Within HSE06 (partly with r2SCAN force constants) + T-matrix and Boltzmann transport, Mn on Ga's site in β-Ga2O3 (space group C2/m) (octahedral Ga site, neutral, 4 unpaired electrons, averaged over directions) (remark: the same calculation in r2SCAN missed its lab check; leaves out scattering by the defect's spin or reorientation) is found to have a defect concentration giving ΔκL/κL,0 = −10% at 300 K of 2.6e+20 per cm³.
Within r2SCAN + T-matrix and Boltzmann transport, V_O in ZnInGaO4 (space group R3m, #160) (uncharged defect, oxygen position with 1 Ga and 3 Zn in the first shell, ordered lattice, mean over crystal directions) (remark: this method missed its lab check; the real, disordered material conducts heat much less well; a lower structure may have been missed; this charge state may not be the stable one) is found to have a defect concentration giving ΔκL/κL,0 = −10% at 300 K of 3.3e+19 per cm³ and a defect concentration giving ΔκL/κL,0 = −50% at 300 K of 8.3e+20 per cm³.
Ni on Si's site in 4H-SiC (space group P63mc) (4H polytype, hexagonal (h) Si site, charge -2, 2 unpaired electrons, no free-carrier scattering, averaged over directions) was studied in HSE06 (partly with r2SCAN force constants) + T-matrix and Boltzmann transport (remark: the same calculation in r2SCAN missed its lab check on dopants that give free carriers; the defect's scattering is probably a little low; leaves out scattering by the defect's spin or reorientation; from a small supercell, whose images affect the defect strongly), where its defect concentration giving ΔκL/κL,0 = −10% at 300 K equals 1.7e+18 per cm³ and its defect concentration giving ΔκL/κL,0 = −50% at 300 K equals 4.4e+19 per cm³.